## KMgBi (space group P4/nmm, No. 129)
r²SCAN + spin-orbit coupling results
remark: The undoped crystal's own electrons and holes change the coefficient by 10 μV/K or more up to 10¹⁸ per cm³ at 600 K and up to 10¹⁹ at 900 K, and the second set's often at heavier doping and lower temperature too. Those values, of which some even have their sign reversed, hang on the gap, and on giving electrons and holes the same relaxation time. r2SCAN usually makes a gap too narrow. HSE06 gives these bands a gap of 0.46 eV
S_undoped(300 K) with DOS scattering: -787 uV/K
S_undoped(600 K) with DOS scattering: -394 uV/K
S_undoped(900 K) with DOS scattering: -264 uV/K